Computed values

We ran HSE06 on IrAg2BaF8 in P2/m, #10 and found that its computed electronic band gap is 1.7 eV.
We ran HSE06 on SnBaRb2O4 in I-4, #82 and found that its computed electronic band gap is 4.0 eV.
When C18H14ClNO2 in P2_1, #4 is calculated with HSE06, the computed electronic band gap is 3.9 eV.
We ran r2SCAN on Tm5Pd2In4 in Pbam (remark: 4f levels left out) and found that its computed electronic band gap is 0.0 eV.
When Pr3CBr5 in P-1, #2 is calculated with HSE06 (remark: 4f levels left out), the computed electronic band gap is 0.9 eV.
We ran HSE06 on C3H5N in Pnma, #62 and found that its computed electronic band gap is 7.7 eV.
We ran HSE06 on C12H32Se2Si4 in P-1, #2 and found that its computed electronic band gap is 4.5 eV.
We ran r2SCAN on RbNa3Pa4O12 in Im-3 and found that its computed electronic band gap is 3.4 eV.
When SnCd2As4 in Pnma, #62 is calculated with HSE06, the computed electronic band gap is 0.7 eV.
When MoNaRb2F6 in Fm-3m, #225 is calculated with HSE06, the computed electronic band gap is 4.5 eV.
When NbCaSbO6 in P-31c, #163 is calculated with HSE06, the computed electronic band gap is 4.4 eV.
We ran r2SCAN+rVV10 on RbHgIrCl6 in P312 and found that its computed electronic band gap is 2.4 eV.